Simulation summary

rearranged OH-bearing amorphous SiO2 surface at an adsorbed HCl coverage of 0.7 nm⁻², 1.45 nm² supercell by r2SCAN+rVV10 (remark: a rebuilt layer, which a real surface needn't reach; one patch of a glass that a learned potential made) → average Bader charge, before surface modification, on surface O atoms that receive 1 added H -1.69 e, average Bader charge on surface O atoms with 1 added H, after surface modification -1.46 e, average initial length of the O–Si back bonds left unbroken by the modification, for surface O atoms that bond to 1 added H 1.637 Å, post-modification average O–Si back-bond distance (unbroken bonds) at surface O sites with 1 added H 1.629 Å
monoclinic HfO2, W_Hf–Ba_Hf complex, lowest-energy configuration for each charge state by DD-r2SCAN (remark: its two charges lie on unlike sites or axes; not checked against measurements) → (−/2−) double acceptor level above the valence band 4.39 eV, pressure coefficient of the (-1/-2) transition level relative to the valence band maximum 1 meV/GPa, pressure coefficient of the (-1/-2) transition level relative to the conduction band, as depth below the CBM 7 meV/GPa